Computed values

Within DFT (r2SCAN), the Sc 2p core level of Sc2CoSi2 in C2/m (reference: scandium, in space group 194) is found to have a Fermi-level-referenced binding energy (BE) of 398.30 eV, a core-level ΔE$_{b}$ of 0.00 eV, an initial-state shift of -0.23 eV and a screening contribution to ΔE$_{B}$ of 0.23 eV.
The Ni 2p3/2 level in rhombohedral Ag$_{7}$NiF$_{12}$ in R-3 was studied in r2SCAN+U, where its Fermi-level-referenced binding energy (BE) equals 856.58 eV.
The Ta 4f level in 1T'-tantalum ditelluride (reference: tantalum, in space group 229) was studied in DFT (r2SCAN), where its Fermi-level-referenced binding energy (BE) equals 22.95 eV, its core-level ΔE$_{b}$ equals 1.35 eV, its initial-state shift equals 1.47 eV and its screening contribution to ΔE$_{B}$ equals -0.12 eV.
The As 3d core level of Cu3AsS4 in I-42m (reference: arsenic, in space group 166) was studied in DFT (r2SCAN), where its Fermi-level-referenced binding energy (BE) equals 42.81 eV, its core-level ΔE$_{b}$ equals 1.11 eV, its initial-state shift equals 1.31 eV and its screening contribution to ΔE$_{B}$ equals -0.20 eV.
Within DFT (r2SCAN), the Nb 3d level in hexagonal niobium diboride (reference: niobium, in space group 229) is found to have a Fermi-level-referenced binding energy (BE) of 203.94 eV, a core-level ΔE$_{b}$ of 1.64 eV, an initial-state shift of 1.63 eV and a screening contribution to ΔE$_{B}$ of 0.02 eV.
The Al 2p3/2 core level of Zr3AlN in Cmcm was studied in hybrid DFT (HSE06), where its Fermi-level-referenced binding energy (BE) equals 71.55 eV.
Within DFT (r2SCAN), the C 1s level in rhombohedral Zr$_{2}$Al$_{4}$C$_{5}$ in R-3m (reference: graphite, in space group 194) is found to have a Fermi-level-referenced binding energy (BE) of 281.13 eV, a core-level ΔE$_{b}$ of -3.27 eV, an initial-state shift of -2.20 eV and a screening contribution to ΔE$_{B}$ of -1.07 eV.
The Ga 2p3/2 level in A15 Nb$_{3}$Ga was studied in hybrid DFT (HSE06), where its Fermi-level-referenced binding energy (BE) equals 1112.78 eV.
The Fe 2p level in cubic Fe$_{5}$Al$_{8}$ in I-43m (reference: LaFePO, in space group 129) was studied in DFT (r2SCAN), where its Fermi-level-referenced binding energy (BE) equals 707.20 eV, its core-level ΔE$_{b}$ equals 0.40 eV, its initial-state shift equals 0.49 eV and its screening contribution to ΔE$_{B}$ equals -0.09 eV.
The Ir 4f level in cubic VIr$_{3}$ in Pm-3m (reference: iridium, in space group 225) was studied in DFT (r2SCAN), where its Fermi-level-referenced binding energy (BE) equals 60.55 eV, its core-level ΔE$_{b}$ equals -0.25 eV, its initial-state shift equals -0.33 eV and its screening contribution to ΔE$_{B}$ equals 0.09 eV.
Within DFT (r2SCAN), the Se 3d level in tiemannite (mercury selenide) (reference: 2H-NbSe2, in space group 194) is found to have a Fermi-level-referenced binding energy (BE) of 53.35 eV, a core-level ΔE$_{b}$ of 0.25 eV, an initial-state shift of 0.32 eV and a screening contribution to ΔE$_{B}$ of -0.07 eV.
Within hybrid DFT (HSE06), the O 1s core level of Y3MgO in Pm-3m is found to have a Fermi-level-referenced binding energy (BE) of 530.71 eV.
Within DFT (r2SCAN), the Si 2p level in Heusler Ru$_{2}$MnSi (reference: silicon, in space group 227) is found to have a Fermi-level-referenced binding energy (BE) of 99.66 eV, a core-level ΔE$_{b}$ of 0.87 eV, an initial-state shift of 0.94 eV and a screening contribution to ΔE$_{B}$ of -0.07 eV.
Within DFT (r2SCAN), the Pt 4f level in hexagonal Pt$_{2}$Sn$_{3}$ in P6$_{3}$/mmc (reference: platinum, in space group 225) is found to have a Fermi-level-referenced binding energy (BE) of 72.08 eV, a core-level ΔE$_{b}$ of 1.01 eV, an initial-state shift of 0.32 eV and a screening contribution to ΔE$_{B}$ of 0.69 eV.
The Al 2p level in trigonal Pt$_{2}$Al$_{3}$ in P-3m1 (reference: aluminium, in space group 225) was studied in DFT (r2SCAN), where its Fermi-level-referenced binding energy (BE) equals 73.07 eV, its core-level ΔE$_{b}$ equals 0.37 eV, its initial-state shift equals -0.03 eV and its screening contribution to ΔE$_{B}$ equals 0.40 eV.
The Ge 3d level in hexagonal vanadium digermanide (VGe$_{2}$) in P6$_{2}$22 (reference: germanium, in space group 227) was studied in DFT (r2SCAN), where its Fermi-level-referenced binding energy (BE) equals 28.94 eV, its core-level ΔE$_{b}$ equals -0.42 eV, its initial-state shift equals -0.06 eV and its screening contribution to ΔE$_{B}$ equals -0.36 eV.
The Si 2p level in hexagonal pentavanadium trisilicide (V$_{5}$Si$_{3}$) in P6$_{3}$/mcm (reference: silicon, in space group 227) was studied in DFT (r2SCAN), where its Fermi-level-referenced binding energy (BE) equals 98.40 eV, its core-level ΔE$_{b}$ equals -0.39 eV, its initial-state shift equals -0.22 eV and its screening contribution to ΔE$_{B}$ equals -0.17 eV.
Within DFT (r2SCAN), the Nb 3d level in tetragonal Ba$_{2}$Nb$_{5}$O$_{9}$ in P4/mmm (reference: niobium, in space group 229) is found to have a Fermi-level-referenced binding energy (BE) of 204.38 eV, a core-level ΔE$_{b}$ of 2.08 eV, an initial-state shift of 2.07 eV and a screening contribution to ΔE$_{B}$ of 0.01 eV.
Within DFT (r2SCAN), the Pd 3d level in tetragonal CaPd$_{2}$P$_{2}$ in I4/mmm (reference: palladium, in space group 225) is found to have a Fermi-level-referenced binding energy (BE) of 336.56 eV, a core-level ΔE$_{b}$ of 1.48 eV, an initial-state shift of 0.87 eV and a screening contribution to ΔE$_{B}$ of 0.61 eV.
The Ge 3d level in CrSi2-type niobium digermanide (reference: germanium, in space group 227) was studied in DFT (r2SCAN), where its Fermi-level-referenced binding energy (BE) equals 28.95 eV, its core-level ΔE$_{b}$ equals -0.41 eV, its initial-state shift equals -0.06 eV and its screening contribution to ΔE$_{B}$ equals -0.34 eV.
The Sc 2p level in hexagonal Sc$_{10}$RuAg$_{3}$ in P6$_{3}$/mmc (reference: scandium, in space group 194) was studied in DFT (r2SCAN), where its Fermi-level-referenced binding energy (BE) equals 398.53 eV, its core-level ΔE$_{b}$ equals 0.23 eV, its initial-state shift equals 0.15 eV and its screening contribution to ΔE$_{B}$ equals 0.07 eV.
Within DFT (r2SCAN), the Y 3d level in hexagonal Y$_{5}$Ge$_{3}$ in P6$_{3}$/mcm (reference: yttrium, in space group 194) is found to have a Fermi-level-referenced binding energy (BE) of 155.99 eV, a core-level ΔE$_{b}$ of 0.19 eV, an initial-state shift of 0.08 eV and a screening contribution to ΔE$_{B}$ of 0.11 eV.
The Al 2p level in orthorhombic Fe$_{3}$Al$_{2}$Si$_{4}$ in Cmcm (reference: aluminium, in space group 225) was studied in DFT (r2SCAN), where its Fermi-level-referenced binding energy (BE) equals 72.69 eV, its core-level ΔE$_{b}$ equals -0.01 eV, its initial-state shift equals -0.44 eV and its screening contribution to ΔE$_{B}$ equals 0.43 eV.
Within DFT (r2SCAN), the Se 3d level in cubic Sc$_{3}$Se$_{3}$S in I4$_{1}$32 (reference: 2H-NbSe2, in space group 194) is found to have a Fermi-level-referenced binding energy (BE) of 54.12 eV, a core-level ΔE$_{b}$ of 1.02 eV, an initial-state shift of 0.68 eV and a screening contribution to ΔE$_{B}$ of 0.35 eV.
Within hybrid DFT (HSE06), the Ni 2p3/2 level in tetragonal La$_{2}$MgNi$_{2}$ in P4/mbm is found to have a Fermi-level-referenced binding energy (BE) of 850.02 eV.
Within DFT (r2SCAN), the V 2p level in vanadium aluminum carbide MAX phase in P6$_{3}$/mmc (reference: vanadium, in space group 229) is found to have a Fermi-level-referenced binding energy (BE) of 512.92 eV, a core-level ΔE$_{b}$ of 0.82 eV, an initial-state shift of 0.81 eV and a screening contribution to ΔE$_{B}$ of 0.01 eV.
The Sr 3d level in orthorhombic SrIrIn$_{2}$ in Cmcm (reference: strontium, in space group 225) was studied in DFT (r2SCAN), where its Fermi-level-referenced binding energy (BE) equals 132.93 eV, its core-level ΔE$_{b}$ equals -1.27 eV, its initial-state shift equals -1.47 eV and its screening contribution to ΔE$_{B}$ equals 0.20 eV.
Within DFT (r2SCAN), the Te 3d XPS peak of tetragonal Hg4TeSeS2 in No. 121 (reference: NiTe2, in space group 164) is found to have a Fermi-level-referenced binding energy (BE) of 572.05 eV, a core-level ΔE$_{b}$ of -0.57 eV, an initial-state shift of -0.98 eV and a screening contribution to ΔE$_{B}$ of 0.41 eV.
Within DFT (r2SCAN), the Bi 4f level in tsumoite (bismuth monotelluride) (reference: bismuth, in space group 166) is found to have a Fermi-level-referenced binding energy (BE) of 157.61 eV, a core-level ΔE$_{b}$ of 0.61 eV, an initial-state shift of 0.62 eV and a screening contribution to ΔE$_{B}$ of -0.01 eV.
Within DFT (r2SCAN), the Ag 3d level in rhombohedral BaAg$_{2}$Sn in R-3m (reference: silver, in space group 225) is found to have a Fermi-level-referenced binding energy (BE) of 368.87 eV, a core-level ΔE$_{b}$ of 0.57 eV, an initial-state shift of 0.50 eV and a screening contribution to ΔE$_{B}$ of 0.07 eV.
The Cu 2p core level of NiCu3 in Pm-3m (reference: copper, in space group 225) was studied in DFT (r2SCAN), where its Fermi-level-referenced binding energy (BE) equals 932.50 eV, its core-level ΔE$_{b}$ equals -0.20 eV, its initial-state shift equals -0.15 eV and its screening contribution to ΔE$_{B}$ equals -0.05 eV.
The Si 2p core level of C49 HfSi2 in Cmcm (reference: silicon, in space group 227) was studied in DFT (r2SCAN), where its Fermi-level-referenced binding energy (BE) equals 99.23 eV, its core-level ΔE$_{b}$ equals 0.44 eV, its initial-state shift equals 0.80 eV and its screening contribution to ΔE$_{B}$ equals -0.37 eV.